Simulation summary

Compound  Space group  System  Functional  Remark  Result  observed
trigonal TiMoS₂Te₂  P3m1, #156  -  DFT-LDA  -  electronic DOS in a window of about ±0.2 eV centered on the Fermi energy 0.403 states/eV per atom  -
SrGaAlTe4  P4/nbm  -  r2SCAN+D3(BJ)  -  computed band gap 1.1 eV  -
trigonal diniobium carbide  P3̄m1, #164  -  SG4  -  volume 14 Å3/atom  -
tetragonal LaCdAsO  P4/nmm, #129  -  DFT (r2SCAN)  without LO-TO splitting  highest phonon wavenumber at q = 0 (without LO–TO splitting) 399 1/cm  -
tetragonal InAlSb₂  P4̄m2, #115  biaxially strained by +1.6% in the (001) plane  DD-RSH-CAM  doubtful: the k-mesh, or the interpolation on it, may be too coarse  computed band gap 0.9 eV  -
rhombohedral cadmium titanate  R3c, #161  same cell size and shape as MgTiO₃  r2SCAN+D3(BJ)  -  total (electronic + ionic) dielectric constant 39  unstrained CdTiO3 (orthorhombic distorted perovskite, Pnma): static permittivity 250 (298 K)
trigonal CaAg₂Te₂  P3̄m1, #164  -  AM05  -  computed minimum vertical band gap 1.068 eV  -
tetragonal RbBe₄As₃  P4/mmm, #123  -  PBEsol on HSE06 bands with spin–orbit coupling  -  one-third of the trace of the electron mobility tensor at 300 K 117.0 cm² V⁻¹ s⁻¹; electron mobility (⊥ c, 300 K) 143.9 cm² V⁻¹ s⁻¹; μe along c at 300 K 63.15 cm² V⁻¹ s⁻¹; directionally averaged hole mobility at 300 K 86.14 cm² V⁻¹ s⁻¹; basal-plane μp at 300 K 124.2 cm² V⁻¹ s⁻¹; hole mobility along the c axis at 300 K 10.09 cm² V⁻¹ s⁻¹  -
tetragonal Hf₃TaCN₃  P4/mmm, #123  -  DFT (r2SCAN)  -  electronic DOS in a window of about ±0.2 eV centered on the Fermi energy 0.301 states/eV per atom  -
orthorhombic Sn₂Ge₄SiC  Fmm2, #42  -  hybrid DFT (HSE06)  -  volume 22 Å3/atom  -
cubic Rb₂NaMgF₆  Fm3̄m, #225  -  DFT (PBEsol)  doubtful: the average over energy may be far from the value at the Fermi level itself, and can even change the other way  electronic DOS in a window of about ±0.2 eV centered on the Fermi energy 1.617 states/eV per atom  -
rhombohedral Ca₃Ta₂O₈  R3̄m, #166  -  HSEsol  -  computed band gap 5.6 eV  -
full-Heusler ScCo₂Sn  -  -  DFT (r2SCAN)  -  net magnetic moment μ 0.3 μB/atom  saturation moment per atom 0.255 μB (at 4.2 or 5 K)
Ba2Cd3Ge  R-3m  -  hybrid DFT (HSE06)  -  volume 29 Å3/atom  -
tetragonal Nb₂VAu₂  I4/mmm, #139  -  DFT (PBEsol)  -  volume 16 Å3/atom  -
SnGe  P3m1  -  AM05  -  lowest zone-center optical phonon frequency (negative if imaginary) 34.96 1/cm  -
Ga4Al2SbAs5  C2  -  HISS  doubtful: the cell and its end members may not have kept one structure  excess enthalpy over a mechanical mixture of F222 Ga₂AlSb₃ and F222 Ga₂AlAs₃ 14.38 meV/atom  -
hexagonal YPd₂Al₃  P6/mmm, #191  -  PET-OMat-S (machine-learned potential)  without LO-TO splitting  highest phonon wavenumber at q = 0 (without LO–TO splitting) 437 1/cm  -
CdCN2  R-3m  +3.6% shear strain between [11-20] and [1-100]  hybrid DFT (HSE06)  -  computed minimum vertical band gap 3.634 eV; strain energy 1.582 meV/atom; shearing stress 1.056 GPa  -
cubic AlB₃N₄  P4̄3m, #215  uniaxially strained by -0.5% along [110]  DD-RSH-CAM  -  computed minimum vertical band gap 5.781 eV  -
monoclinic BiInSb₂S₆  Cm, #8  pressurized to 2 GPa  r2SCAN+D4  -  computed minimum vertical band gap 1.151 eV  -
Mo2AsP  Pmn21  -  DFT (PBEsol)  -  elastic Debye temperature θD 484.8 K  -
Cu2Co  P-3m1  -  DFT-LDA  -  E_form 0.2 eV atom⁻¹  -
orthorhombic RbAgO₂  Pmmm, #47  -  vdW-DF-C09  -  lowest zone-center optical phonon frequency (negative if imaginary) 80.09 1/cm  -
orthorhombic TaPdGeSi  Pmn2₁, #31  -  DFT (r2SCAN)  without LO-TO splitting  highest phonon wavenumber at q = 0 (without LO–TO splitting) 388 1/cm  -
Cd6S5Se  R3m  -  Stillinger-Weber (force field)  -  bulk elastic modulus 60 GPa  -
rhombohedral MgZn₃STe₃  R3m, #160  -  DFT (r2SCAN)  -  E_form -0.8 eV atom⁻¹  -
trigonal Zn₈S₅Te₃  P3m1, #156  -  r2SCAN+D3(BJ)  -  computed minimum vertical band gap 0.718 eV  -
LiIn2SbTe2  I-4m2  +1.5% biaxial strain in the (110) plane  DFT (r2SCAN)  without LO-TO splitting  highest phonon wavenumber at q = 0 (without LO–TO splitting) 301 1/cm  -
LiZrRuSb  F-43m  -  SCAN+rVV10  -  E_form -0.8 eV atom⁻¹  -
orthorhombic BaCdAg₂Zn  F222, #22  -  hybrid DFT (HSE06)  -  electronic DOS in a window of about ±0.2 eV centered on the Fermi energy 0.433 states/eV per atom  -
monoclinic MgCd₂ZnSe₄  Pm, #6  pressurized to 1 GPa  DFT (r2SCAN)  -  volume 26 Å3/atom  -